InNb₂C MAX phase by PBEsol -> electronic density of states near the Fermi level (within about 0.4 eV) 0.436 states/eV per atom
Ga₃Pd (100) surface (Cmcm), 8.5 Å film by MS1 (remark: doubtful: it includes the strain energy of another functional's geometry) -> E_surf 0.92 J/m^2
wolframite-type InVO4 (P2/c), Hf substituting for In, 1 in 4 by r²SCAN -> lattice constant a 4.742 Å, b 5.559 Å, unit cell dimension c 4.959 Å, average bond length at the dopant site (6 nearest neighbors) 2.121 Å, per-atom volume change ΔV/V0 -0.931 %
WIn₂Ba₃O₉ (P3̄m1), V(Ba)⁰ defect (site 1 of 2), 45-atom cell by HSE06 -> calculated maximum bandgap in the neighbourhood of the Fermi energy 3.167 eV, calculated energy gap between occupied and unoccupied states 0.000 eV, net spin magnetization integrated over the cell 2 μB, largest atomic spin magnetic moment 0.331 μB
BiMgRb (P4/nmm), Se(Bi) defect, 1 in 8 by TM -> substitution energy -0.75 eV
Bi₂CaO₄ (001) surface (C2/m), 6.1 Å film by HSE06 -> calculated band-gap energy 3.47 eV
Al₂Ga₁₁MgN₄P₁₀ (P1) by HSE06 -> calculated maximum bandgap in the neighbourhood of the Fermi energy 1.284 eV, calculated energy gap between occupied and unoccupied states 0.000 eV
IrAsSe (P2₁3) by AM05 -> onset energy of strong light absorption (abs. coeff. 10/μm) 2.002 eV, reflectivity R(λ = 589 nm) 49.49 %, refractive index n (λ = 589 nm) 5.660, extinction coefficient at 589 nm 0.683, refractive index n (λ = 193 nm) 1.891, extinction coefficient at 193 nm 2.408